formula; space group; functional; result
indium monotelluride; R-3m; r2SCAN+rVV10; "elastic constant (C11) 54.8 GPa; elastic constant (C12) 18.1 GPa; elastic constant (C13) 10.2 GPa; elastic constant (C33) 30.7 GPa; elastic constant (C44) 9.1 GPa; elastic constant (C14) 0.5 GPa"
Ce3Ni2Sn7; Cmmm; r2SCAN meta-GGA; "interband ε2 (0.5 eV) 67; interband ε2 (0.75 eV) 50; interband ε2 (1 eV) 45; interband ε2 (1.25 eV) 35; interband ε2 (1.5 eV) 27; interband ε2 (2 eV) 23"